{"formula": "LiCa5Hg5Sn", "sg": "Imm2, orthorhombic", "case": "constrained to the LiCa5Zn5Sn lattice", "xc": "DFT-PBEsol", "N(E) within ~0.4 eV of E_F [states/eV per atom]": 0.470}
{"formula": "Zr3P4", "sg": "I-43d, cubic", "xc": "DFT (r2SCAN)", "N(E) within ~0.4 eV of E_F [states/eV per atom]": 0.190}
{"formula": "Y5ScIr3Pd3", "sg": "Imm2, orthorhombic", "xc": "DFT (r2SCAN)", "N(E) within ~0.4 eV of E_F [states/eV per atom]": 0.471}
{"formula": "CoIrPt4Al8", "sg": "C2/m", "xc": "DFT-PBEsol", "N(E) within ~0.4 eV of E_F [states/eV per atom]": 0.202}
{"formula": "Ti10TaNb", "sg": "C2/m, monoclinic", "case": "+1.2% (001) biaxial strain", "xc": "DFT-PBEsol", "N(E) within ~0.4 eV of E_F [states/eV per atom]": 1.553, "E_strain [meV/atom]": 0.883, "mean biaxial stress (tension positive) [GPa]": 0.553}
{"formula": "Ba2SrCu3As3", "sg": "R32, rhombohedral", "case": "uniaxial [11-20] strain of +0.5%", "xc": "DFT-PBEsol", "N(E) within ~0.4 eV of E_F [states/eV per atom]": 0.294, "E_strain [meV/atom]": 0.193, "uniaxial stress (tension positive) [GPa]": 0.568}
{"formula": "CrPt5P", "sg": "P4/mmm", "case": "spins alternating (100) planes", "xc": "DFT (LDA)", "N(E) within ~0.4 eV of E_F [states/eV per atom]": 0.871, "maximum site-projected spin moment [μ_B]": 2.759}
{"formula": "Sc6AlGaO", "sg": "P42/mmc, tetragonal", "xc": "HSE03+SOC", "N(E) within ~0.4 eV of E_F [states/eV per atom]": 0.866}
{"formula": "Ni2TeSe3", "sg": "Pm, monoclinic", "xc": "MGGAC", "N(E) within ~0.4 eV of E_F [states/eV per atom]": 0.429}
{"formula": "NiCu15", "sg": "P-6m2", "xc": "DFT-PBEsol", "N(E) within ~0.4 eV of E_F [states/eV per atom]": 0.400}
{"formula": "Ge7Si2C3", "sg": "P3m1", "xc": "hybrid DFT (HSE06)", "N(E) within ~0.4 eV of E_F [states/eV per atom]": 0.099}
{"formula": "BaGd2Te3", "sg": "C2/m, monoclinic", "xc": "DFT-PBEsol", "N(E) within ~0.4 eV of E_F [states/eV per atom]": 2.306, "maximum site-projected spin moment [μ_B]": 6.915}
{"formula": "Ti3Co5Al4", "sg": "Pmm2", "xc": "DFT (LDA)", "N(E) within ~0.4 eV of E_F [states/eV per atom]": 0.762, "spin polarization near E_F [%]": -5.16, "maximum site-projected spin moment [μ_B]": 0.332}
{"formula": "ScAg2O4", "sg": "I41/a, tetragonal", "case": "constrained to the ScCu2O4 lattice", "xc": "DFT (r2SCAN)", "remark": "doubtful: a missing or small moment may come from starting with too little spin, or none", "N(E) within ~0.4 eV of E_F [states/eV per atom]": 0.450}
{"formula": "SnNb3Se6Te2", "sg": "P3m1, trigonal", "case": "at 4.5 GPa", "xc": "LAK", "N(E) within ~0.4 eV of E_F [states/eV per atom]": 0.535}
{"formula": "Fe8Al3", "sg": "R-3m", "case": "spins ferromagnetic", "xc": "OFR2", "N(E) within ~0.4 eV of E_F [states/eV per atom]": 0.714, "spin polarization near E_F [%]": -29.35, "maximum site-projected spin moment [μ_B]": 2.384}
{"formula": "TaW3S8", "sg": "P-6m2, hexagonal", "xc": "rev-vdW-DF2", "remark": "doubtful", "N(E) within ~0.4 eV of E_F [states/eV per atom]": 0.188}
{"formula": "Ta7Co6", "sg": "R-3m", "case": "at 6 GPa", "xc": "DFT (r2SCAN)", "N(E) within ~0.4 eV of E_F [states/eV per atom]": 0.943}
{"formula": "Hf3Ta2WN6", "sg": "P3m1, trigonal", "xc": "DFT (LDA)", "N(E) within ~0.4 eV of E_F [states/eV per atom]": 0.326}
{"formula": "W3NbS6Te2", "sg": "Imm2, orthorhombic", "case": "constrained to the W3VS6Te2 lattice", "xc": "rVV10", "N(E) within ~0.4 eV of E_F [states/eV per atom]": 0.327}
{"formula": "CeNiAlSi3", "sg": "Cmcm, orthorhombic", "xc": "optB88-vdW+SOC", "N(E) within ~0.4 eV of E_F [states/eV per atom]": 0.890}
{"formula": "BaIr2In9", "sg": "P6/mmm, hexagonal", "xc": "hybrid DFT (HSE06)", "N(E) within ~0.4 eV of E_F [states/eV per atom]": 0.163}
{"formula": "SrCaPtCuAl4", "sg": "C2, monoclinic", "case": "C2-type ordering", "xc": "DFT (r2SCAN)", "N(E) within ~0.4 eV of E_F [states/eV per atom]": 0.395, "energy relative to the Amm2 ordering [meV/atom]": 2.577}
{"formula": "KUCuS3", "sg": "Cmcm, orthorhombic", "case": "uniaxial [001] strain of +0.5%", "xc": "BEEF-vdW", "N(E) within ~0.4 eV of E_F [states/eV per atom]": 0.642, "spin polarization near E_F [%]": 99.61, "maximum site-projected spin moment [μ_B]": 2.058}
{"formula": "MnRu2Li", "sg": "R-3m", "case": "at 9 GPa", "xc": "DFT-PBEsol", "N(E) within ~0.4 eV of E_F [states/eV per atom]": 0.985, "maximum site-projected spin moment [μ_B]": 1.240}
{"formula": "PtTa2O6", "sg": "P42/mnm, tetragonal", "xc": "DFT (r2SCAN)", "remark": "doubtful: a missing or small moment may come from starting with too little spin, or none", "N(E) within ~0.4 eV of E_F [states/eV per atom]": 0.433}
{"formula": "MnFeCo2Pt6", "sg": "P21/m", "xc": "HISS", "remark": "not the ground state", "N(E) within ~0.4 eV of E_F [states/eV per atom]": 0.317, "spin polarization near E_F [%]": -13.07, "maximum site-projected spin moment [μ_B]": 4.360}
{"formula": "Ti4GeN2", "sg": "Cmcm, orthorhombic", "xc": "DFT (r2SCAN)", "N(E) within ~0.4 eV of E_F [states/eV per atom]": 0.479}
{"formula": "La4Bi3Te", "sg": "P2/c", "case": "+1% biaxial strain in the (100) plane", "xc": "mBEEF", "N(E) within ~0.4 eV of E_F [states/eV per atom]": 0.396}
{"formula": "SrRuO3 (monostrontium ruthenate)", "sg": "P63/mmc, hexagonal", "xc": "DFT (r2SCAN)", "N(E) within ~0.4 eV of E_F [states/eV per atom]": 0.619}
{"formula": "Sn5Ge10Pb", "sg": "P3m1, trigonal", "case": "-2% (0001) biaxial strain", "xc": "DFT (r2SCAN)", "N(E) within ~0.4 eV of E_F [states/eV per atom]": 0.113, "mean biaxial stress (tension positive) [GPa]": -2.679}
{"formula": "Zr4NiPd3Sb4", "sg": "Fmm2", "xc": "rev-vdW-DF2", "N(E) within ~0.4 eV of E_F [states/eV per atom]": 0.778}